Calculated properties

Formula & Space group & System & Functional & Result & expt. \\
\hline
CuAu-type NiPt & - & - & PET-OMat-S (machine-learned potential) & elastic constant C$_{44}$ 111.6 GPa; Hill-averaged Poisson ratio 0.323; isotropic aggregate V$_{P}$ 4.531 km/s; isotropic aggregate V$_{S}$ 2.316 km/s; θ$_{D}$ from the mean sound velocity 325.9 K & - \\
GeTe$_{4}$Zr & No. 36 & -3.6% strain applied along the [001] axis & r²SCAN+D3(BJ) & calculated smallest valence-to-conduction band gap at the same k-point 0.681 eV & - \\
Ni$_{2}$PdPtSi$_{4}$ & No. 6 & - & r²SCAN & d$_{min}$(Si–first shell) 2.338 Å; distance from silicon to the furthest atom in its first coordination sphere 2.708 Å & - \\
wurtzite GaN & P63mc & - & GGA-PBEsol & K$_{0}$ 189 GPa & bulk modulus 193 GPa (hexagonal, Voigt average of measured single-crystal stiffnesses) \\